Simulation summary

| Formula | Symmetry | Method | Conduction-band density-of-states effective mass [m_e] | Effective density of states in the conduction band at 300 K [cm⁻³] | ΔE to next CB (same spin) [eV] | Effective mass of a hole (m*_h) [m_e] | Hole density-of-states effective mass [m_e] | N_V (300 K) [cm⁻³] |
|---|---|---|---|---|---|---|---|---|
| FeTiSbO₆ | P3̄1c, no. 163 | r²SCAN+U | 12 | 1.1e+21 | 0.02 | 2.3 | 8.4 | 6.1e+20 |